First-principles data

Compound  Symmetry  Case  Functional  Result
Ba2Hf3O9Sr  P4/mmm  -  PBE  theoretical Eg 3.59 eV
Cl8HfTi  P2  -  PBE+D3(BJ)  V/N 26.4 Å3/atom
GeO6Si2  C2  -  LDA  V/N 12.1 Å3/atom
NbMnCoAl  F-43m  -1.5% biaxial strain in the (001) plane  PBEsol  strain energy 7.572 meV atom⁻¹; avg. in-plane stress (+ = tension) -6.285 GPa
WMoO6  P21/m  -2% uniaxial strain along [001]  rev-vdW-DF2  theoretical Eg 1.14 eV
tetragonal diplatinum silicide  -  (110)-plane biaxial strain: +1.6%  WC  DOS within ~0.2 eV of EF 0.255 states/eV per atom; Fermi-surface average of vF 10.50 10⁵ m/s
BiFe2O6Ti  R3  +4.5% biaxial (0001) strain at constant perpendicular cell length  PBE  DOS within ~0.2 eV of EF 0.752 states/eV per atom; largest on-site spin moment 3.501 μB
TaNb4N5  R-3m  at 12 GPa  PBEsol  volumetric strain -3.252 %